N in place of one Si atom 0.6 Å below the Si-terminated hexagonal MoSi2(10-11) surface, N displaced from the lattice site after relaxation | BEEF-vdW on rescaled rev-vdW-DF2 geometries (remark: the same calculation in rev-vdW-DF2 missed its lab check on pure metals; metastable, as a structure with a displaced host atom lies over 1 eV lower) | formation energy of substitutional N at the Si site relative to NH3(g) − 3/2 H2(g) and Si(s): 1.84 eV | energy change on moving the impurity to this site from an equivalent site 4.5 Å below the surface: -2.06 eV
Cu in place of one Si atom in the top plane of the Co/Si-terminated CoSi2(110) surface | BEEF-vdW on rescaled rev-vdW-DF2 geometries (remark: the same calculation in rev-vdW-DF2 missed its lab check on pure metals) | Cu_Si defect formation energy with chemical potentials from solid Cu and solid Si: 0.75 eV | energy change on moving the impurity to this site from an equivalent site 3.8 Å below the surface: -0.62 eV
substitutional O impurity at a lattice site 1.5 Å beneath the (100) surface of W, O displaced from the lattice site after relaxation | RPBE on rescaled rev-vdW-DF2 geometries (remark: the same calculation in rev-vdW-DF2 missed its lab check on pure metals; metastable, as a structure with a displaced host atom lies over 1 eV lower) | substitution energy ΔE_sub (O reservoir: H2O gas minus H2, W reservoir: solid W): 1.10 eV | energy change on moving the impurity to this site from an equivalent site 4.6 Å below the surface: -2.69 eV
B in place of one Si atom in the top plane of the Si-terminated TaSi2(10-12) surface | r2SCAN+rVV10 on rescaled rev-vdW-DF2 geometries (remark: the same calculation in rev-vdW-DF2 missed its lab check on pure metals) | formation energy of substitutional B at the Si site relative to BH3(g) − 3/2 H2(g) and Si(s): 0.28 eV | energy change on moving the impurity to this site from an equivalent site 4.2 Å below the surface: -0.27 eV
Ti in place of one Rh atom 2.2 Å below the Rh(111) surface | rev-vdW-DF2 (remark: this method missed its lab check on pure metals) | Ti_Rh defect formation energy with chemical potentials from solid Ti and solid Rh: -2.95 eV | energy change on moving the impurity to this site from an equivalent site 4.3 Å below the surface: -0.56 eV
one N-for-Al substitution 1.1 Å deep in Al3Ti(110) with Al termination, N displaced from the lattice site after relaxation | BEEF-vdW on rescaled rev-vdW-DF2 geometries (remark: the same calculation in rev-vdW-DF2 missed its lab check on pure metals; metastable, as a structure with a displaced host atom lies lower) | formation energy of substitutional N at the Al site relative to NH3(g) − 3/2 H2(g) and Al(s): 1.55 eV | energy change on moving the impurity to this site from an equivalent site 4.0 Å below the surface: 0.15 eV
substitutional Ni impurity at a lattice site 4.6 Å beneath the (110) surface of Ta | BEEF-vdW on rescaled rev-vdW-DF2 geometries (remark: the same calculation in rev-vdW-DF2 missed its lab check on pure metals) | energy of substituting an atom from ferromagnetic solid nickel for tantalum, with the removed atom going to solid tantalum: 0.03 eV
single Sn_Ir defect on a site 0.7 Å under the stepped (211) surface of Ir | rev-vdW-DF2 (remark: this method missed its lab check on pure metals) | substitution energy referenced to solid α-Sn and solid Ir: -1.46 eV | energy change on moving the impurity to this site from an equivalent site 4.6 Å below the surface: -2.30 eV
Ge in place of one Al atom 2.3 Å below the Al-terminated θ-CuAl2(001) surface | rev-vdW-DF2 (remark: this method missed its lab check on pure metals) | Ge_Al defect formation energy with chemical potentials from solid Ge and solid Al: 0.50 eV
substitutional W at the Si site 4.9 Å below the Ni/Si-terminated NiSi(111) surface, c > a > b cell setting | r2SCAN+rVV10 on rescaled rev-vdW-DF2 geometries (remark: the same calculation in rev-vdW-DF2 missed its lab check on pure metals) | W_Si defect formation energy with chemical potentials from solid W and solid Si: 3.14 eV
substitutional Pd on one Si site 3.1 Å below the Si-terminated C54-TiSi2(111) surface, cell edges a₀ < b₀ < c₀ | rev-vdW-DF2 (remark: this method missed its lab check on pure metals; the clean surface is partly reconstructed) | Pd_Si defect formation energy with chemical potentials from solid Pd and solid Si: 0.43 eV | energy change on moving the impurity to this site from an equivalent site 4.4 Å below the surface: -0.28 eV
substitutional Ag impurity at a lattice site 3.0 Å beneath the (10-10) surface of Ru | rev-vdW-DF2 (remark: this method missed its lab check on pure metals) | Ag_Ru defect formation energy with chemical potentials from solid Ag and solid Ru: 1.89 eV | energy change on moving the impurity to this site from an equivalent site 4.6 Å below the surface: 0.16 eV
Al/Ru-terminated (110) face of RuAl with one tungsten atom substituted at a top-layer aluminum site | RPBE on rescaled rev-vdW-DF2 geometries (remark: the same calculation in rev-vdW-DF2 missed its lab check on pure metals) | W_Al defect formation energy with chemical potentials from solid W and solid Al: 0.95 eV | energy change on moving the impurity to this site from an equivalent site 4.2 Å below the surface: 0.67 eV
Cu in place of one Si atom 2.1 Å below the Sc-terminated ScSi(010) surface, axes c < a < b | RPBE on rescaled rev-vdW-DF2 geometries (remark: the same calculation in rev-vdW-DF2 missed its lab check on pure metals; run without spin, though it may be magnetic) | Cu_Si defect formation energy with chemical potentials from solid Cu and solid Si: 0.96 eV
Si-terminated NbSi2(10-12) with one Nb atom 0.7 Å below the surface replaced by Al | BEEF-vdW on rescaled rev-vdW-DF2 geometries (remark: the same calculation in rev-vdW-DF2 missed its lab check on pure metals) | Al_Nb defect formation energy with chemical potentials from solid Al and solid Nb: 1.42 eV | energy change on moving the impurity to this site from an equivalent site 4.1 Å below the surface: -1.66 eV
one In atom filling a single Co vacancy 4.3 Å beneath the Co/Si-terminated (100) facet of CoSi | RPBE on rescaled rev-vdW-DF2 geometries (remark: the same calculation in rev-vdW-DF2 missed its lab check on pure metals; the clean slab may be magnetic) | reaction energy for substituting In for Co, consuming InH3(g) and releasing 3/2 H2(g) and ferromagnetic Co(s): 2.58 eV
one Cl-for-Al substitution 5.7 Å deep in NiAl(100) with Al termination | r2SCAN+rVV10 on rescaled rev-vdW-DF2 geometries (remark: the same calculation in rev-vdW-DF2 missed its lab check on pure metals; the clean slab may be magnetic) | Cl-for-Al substitutional energy with μ(Cl) = E(HCl, gas) − ½E(H2, gas) and μ(Al) = E(solid Al) per atom: 5.09 eV
one Al atom in Mo(100) (substitutional site, top surface layer) | rev-vdW-DF2 (remark: this method missed its lab check on pure metals) | Al_Mo defect formation energy with chemical potentials from solid Al and solid Mo: -1.63 eV | energy change on moving the impurity to this site from an equivalent site 4.6 Å below the surface: -1.53 eV
single P-for-Rh substitution 0.5 Å deep in Si-terminated RhSi(011) (MnP prototype), off-site relaxation of P, indices for a cell with b < a < c | BEEF-vdW on rescaled rev-vdW-DF2 geometries (remark: the same calculation in rev-vdW-DF2 missed its lab check on pure metals) | formation energy of substitutional P at the Rh site relative to PH3(g) − 3/2 H2(g) and Rh(s): 1.47 eV
substitutional Si impurity at a lattice site 2.5 Å beneath the (110) surface of Cu | RPBE on rescaled rev-vdW-DF2 geometries (remark: the same calculation in rev-vdW-DF2 missed its lab check on pure metals) | Si_Cu defect formation energy with chemical potentials from solid Si and solid Cu: -0.17 eV | energy change on moving the impurity to this site from an equivalent site 3.7 Å below the surface: 0.02 eV